First-principles data

At the r²SCAN molecular dynamics level, the recoil ejection of GeH from the surface of Ge(100)-(2×1), with one H on each dimer atom (kick along the outward normal to the group GeH as a whole, which has 3 Ge-Ge bonds to the surface and whose Ge lies 1.45 Å below the highest atom, 1.28 nm² cell at 0 K, one trajectory after a recoil of 8.04 eV) shows a force pulling the GeH back (at 12.97 fs) of 3.21 eV/Å, a force pulling the GeH back (at 25.45 fs) of 3.95 eV/Å, a force pulling the GeH back (at 39.38 fs) of 2.50 eV/Å, a force pulling the GeH back (at 55.92 fs) of 1.32 eV/Å, a force pulling the GeH back (at 76 fs) of 0.80 eV/Å and a force pulling the GeH back (at 97.51 fs) of 0.75 eV/Å.